compound  space group  system  functional  result
aluminum (Al)  Fm-3m  Al-site Hf impurity at the 60° dislocation (b = 1/2⟨110⟩), b = 1/2⟨110⟩, line direction ⟨110⟩, slip plane (111), defect spacing of 8.5 Å along the line  GGA-PBEsol  distance from Hf to its nearest atom (at the core) 2.78 Å; Löwdin charge of Hf (at the core) 0.08 e; distance of its best site from the core's centre 2.8 Å; excess Voronoi volume of its best site in the clean core 8.2 %
ruthenium (Ru)  P63/mmc  Hf at an Ru lattice site, (0001)⟨11-20⟩ edge dislocation,, Burgers vector b = 1/3⟨11-20⟩, dislocation line ∥ ⟨1-100⟩, glide plane (0001), defect spacing along the line 9.3 Å  GGA-PBEsol  distance from Hf to its nearest atom (in the bulk) 2.69 Å; Löwdin charge of Hf (in the bulk) -0.04 e
iridium (Ir)  Fm-3m  Ir-site Hf impurity at the 60° dislocation (b = 1/2⟨110⟩), b = 1/2⟨110⟩, line direction ⟨110⟩, slip plane (111), defect spacing of 8.1 Å along the line  GGA-PBEsol  distance from Hf to its nearest atom (at the core) 2.66 Å; Löwdin charge of Hf (at the core) -0.02 e; distance of its best site from the core's centre 4.2 Å; excess Voronoi volume of its best site in the clean core 8.2 %